r²SCAN predicts that a Zn atom (bonded to 4 O; 3.50 Å from the defect) at an O vacancy (charge 0; the missing O was bonded to 1 In, 1 Ga and 1 Zn; nearest metals Ga at 1.4 Å, Zn at 1.5 Å, In at 2.8 Å, Ga at 3.3 Å and Zn at 3.5 Å) in amorphous InGaZnO_x (In/Ga/Zn molar ratio 1/1/4) (remark: such values missed their lab check; a learned potential made the glass; the sign means little, as η is near 1) has a quadrupole coupling C_Q of ⁶⁷Zn of -17.1 MHz and a field-gradient asymmetry η of 1.
r²SCAN gives a Zn atom (bonded to 4 O at 1.91 to 2.12 Å) in amorphous In-Zn mixed oxide with a molar In-to-Zn ratio of 1:2 (defect-free, quenched sample 2) (remark: such values missed their lab check; a learned potential made the glass) a quadrupole coupling C_Q of ⁶⁷Zn of 14.2 MHz and a field-gradient asymmetry η of 0.78.